First-principles data

| Crystal | Space group | Case | Method | Remark | Smallest-magnitude principal value of the ⁹¹Zr hyperfine tensor [MHz] | A(⁹¹Zr) principal value (middle in magnitude) [MHz] | ⁹¹Zr hyperfine interaction tensor eigenvalue of greatest magnitude [MHz] |
|---|---|---|---|---|---|---|---|
| monoclinic ZrO2 | P21/c, monoclinic | pair made of a nitrogen-for-oxygen substitution and a nitrogen-for-oxygen substitution (N(O)–N(O)), charge -1, spin 1/2, on the O site with 4 Zr at a mean 2.21 Å and the O site with 4 Zr at a mean 2.21 Å, about Ci symmetry, nucleus: Zr with 6 O at 2.07 to 2.27 Å and 1 N at 2.27 Å, 2.27 Å from the atom with the most spin, mean of 2 alike | HSE06 | this charge is never the stable one; the isotropic part is numerically unsure by about 3 MHz; the isotropic part lacks core polarization | -9.44 | -9.70 | -19.3 |